compound; space group; case; theory; result
Cu3 Pd4 Pt1; #51; neutral platinum-on-copper antisite defect (site 1 of 3), 32-atom simulation cell; HSE06; N(E) within ~0.4 eV of EF 0.515 states/eV per atom
Mn3 Ta2 V1; #194; -; PBEsol; E_f -0.25 eV atom⁻¹